- TiTaMoRh intermetallic in No. 216: r2SCAN meta-GGA formation energy per atom -0.5 eV atom⁻¹
- scandium indium lanthanum selenide ScInLa₂Se₆ in No. 6: MACE-MPA-0 (machine-learned potential) formation energy per atom -1.5 eV atom⁻¹
- TaWMo₃ intermetallic in No. 107: DFT (PBEsol) formation energy per atom -0.1 eV atom⁻¹
- barium yttrium silver telluride BaYAgTe₃ in No. 63: rMS-RPBEl formation energy per atom -1.3 eV atom⁻¹
- hafnium tantalum titanium selenide HfTaTi₂Se₈ in No. 8, two-dimensional crystal, 1L nanosheet: r²SCAN+D3(BJ) formation energy per atom -1.2 eV atom⁻¹
- Ag₂TeI₄ in No. 87: DFT (PBEsol) formation energy per atom -0.3 eV atom⁻¹
- Y₂SSe₂ in No. 12: HSE06 hybrid DFT formation energy per atom -2.2 eV atom⁻¹
- WPd₄Au intermetallic in No. 47: r2SCAN meta-GGA formation energy per atom -0.1 eV atom⁻¹
- K4Ag2SbBi in Amm2: BEEF-vdW formation energy per atom -0.4 eV atom⁻¹
- Pt₃TeS₄Se in No. 146: r²SCAN+D3(BJ) formation energy per atom -0.5 eV atom⁻¹
- Sc₂TaNbPd₁₂ intermetallic in No. 139: r2SCAN meta-GGA formation energy per atom -0.7 eV atom⁻¹
- Pb2MgGeSe2S2 in C2: DFT (PBEsol) formation energy per atom -0.6 eV atom⁻¹